First-principles data

crystal  system  functional  minimum Ta-Rh distance [Å]  q_Bader(Ta solute) [e]  expansion normal to the boundary relative to the clean boundary [Å]
Ta at the Σ7(321)[-111] symmetric tilt GB in fcc Rh  on Rh sites, solute coverage 1.23 atoms/nm²  DFT-r2SCAN  2.63  1.63  0.03